At the HSE level, the Cd$_{Ga}$–Si$_{Ga}$ pair in wurtzite gallium mononitride (charge +1, spin 1/2, about C1 symmetry, nucleus: Ga with 4 N at 1.92 to 1.99 Å, 1.95 Å from the atom with the most spin) shows a ⁶⁹Ga quadrupole coupling constant of -15.4 MHz, an asymmetry parameter η of 0.65, a Voronoi spin population of the atom of -0.005 electrons, a net s-electron spin within the atom's projector augmented-wave sphere of -0.005 electrons, a spin-up minus spin-down p occupation in the atom's PAW sphere of -0.007 electrons and an atomic d spin population ρ$_{d}$ (PAW sphere) of 0.008 electrons.